Calculated properties

With hybrid DFT (HSE06), we obtain for the (110) zinc-blende CdO surface (slab thickness = 10.9 Å) an electron affinity χ of 5.06 eV. With DFT (LDA), we obtain for the (0001) hcp Au surface in P6₃/mmc (slab thickness = 17.0 Å) (remark: doubtful: it includes the strain energy of another functional's geometry) a surface formation energy of 1.12 J/m^2. When Au (Fm-3m) is measured, the mean surface energy is 1.4 J/m² (solid-vapor). Calculations on a neutral Cl vacancy in Ca2AsCl in P3m1 (under +1.5% of biaxial strain in the (0001) plane (on the ordered crystal's own axes), 36-atom cell, from the pure elements) with PET-OMat-S (machine-learned potential) yield a formation energy of 4.47 eV. With PBE+D3(BJ), we obtain for I substituting for Se in WMoS3Se in P3m1 (1 in 4) a ΔE_sub of 1.54 eV. Calculations on the (110) zinc-blende GaN surface (slab thickness = 14.6 Å) with DFT (PBEsol) yield a surface formation energy of 1.94 J/m^2. With DFT (PBEsol), we obtain for the (010) CuPdSn₂ surface in Pnnm (slab thickness = 14.1 Å) a surface formation energy of 1.10 J/m^2. With optB88-vdW, we obtain for GeSi4C in P3m1 a near-Fermi-level density of states (DOS, window half-width ≈ 0.4 eV) of 0.062 states/eV per atom. With PET-OMat-S (machine-learned potential), we obtain for P on the S site (PS) (next to 1 Cd and 3 Mg) in ordered Mg₀.₅Cd₀.₅S in P3m1 (1 out of 18) a ΔE_sub of 2.53 eV. Calculations on a sheet of NbTe₄W in Cm (1L) with vdW-DF-cx yield a WF of 5.06 eV. Calculations on ordered Sc₀.₄In₀.₂Al₀.₄N in C2/m with DFT (PBE) yield a lattice parameter along the a axis of 10.40 Å, a cell length b of 3.098 Å, a unit-cell parameter c of 7.576 Å, a crystal density of 5.125 g/cm^3, a mean distance to the closest neighbouring atom of 2.135 Å and a conventional unit cell angle β of 119.2 degrees. With DFT (LDA), we obtain for the (100) rutile O₂V surface (slab thickness = 11.3 Å) a surface formation energy of 1.16 J/m^2. Calculations on Fe₂Mn₂Ni₇Pt₅ in P2 with DFT (PBE) yield a near-Fermi-level density of states (DOS, window half-width ≈ 0.4 eV) of 0.881 states/eV per atom, a DOS spin polarization near EF of -18.67 % and a maximum site-projected spin moment of 3.385 μB.